Simulation summary

- W15V3P2 [I-4m2, #119], ISPIN = 1: r2SCAN calculated bandgap 0.00 eV
- Zn2CuSc [Fm-3m, #225]: PBE calculated bandgap 0.00 eV
- CoFe3Mn2 [P4mm, #99]: r2SCAN calculated bandgap 0.00 eV
- InPdRhMn [I-4m2, #119]: r2SCAN+rVV10 calculated bandgap 0.00 eV
- K2PdBi2 [Cmcm]: HSE06 calculated bandgap 0.67 eV
- PdRb2I4 [P4/mmm, #123]: HSE06 with spin-orbit coupling calculated bandgap 1.67 eV
- CsLaPo2 [R3m]: HSEsol calculated bandgap 1.96 eV
- Ta2RhIrSn2 [I-42d]: HSE06 calculated bandgap 1.65 eV
- VSiO3 [R3c, #161]: r2SCAN+U calculated bandgap 1.85 eV
- CaCu2Si2 [I4/mmm]: PBE calculated bandgap 0.00 eV
- RbClO4 [P42/nmc]: HSE06 calculated bandgap 7.63 eV
- LuFe2HfO6 [P1]: r2SCAN+U calculated bandgap 1.45 eV
- K2PtCl6-type TiRb2Cl6: HSE06 calculated bandgap 3.45 eV
- delafossite LaCuO2 [R-3m]: r2SCAN+D4 calculated bandgap 2.74 eV
- MgCs2SiO4 [I-4, #82]: HSE06 calculated bandgap 6.00 eV
- LuHS2 [Cmc21, #36]: HSE06 calculated bandgap 3.00 eV